rev-vdW-DF2 run on the reaction SiBr* → Br* + Si* on Si-terminated Mo3Si(110) (remark: the saddle is mainly another motion than the bond's breaking) finished: Si-Br distance in the transition state (breaking bond) = 2.46 Å, magnitude of the transition state's imaginary frequency (rigid slab) = 29 cm-1, net Bader charge on the adsorbate in the transition state = -0.31 e, zero-point correction to the forward barrier = -0.02 eV
rev-vdW-DF2 run on surface decomposition of SiBr₂N(CH₃)₂* to SiBrN(CH₃)₂* + Br* on the Si termination of tetragonal-phase MoSi₂(112) finished: Si-Br distance in the transition state (breaking bond) = 2.56 Å, magnitude of the transition state's imaginary frequency (rigid slab) = 15 cm-1, net Bader charge on the adsorbate in the transition state = -0.54 e, zero-point correction to the forward barrier = -0.02 eV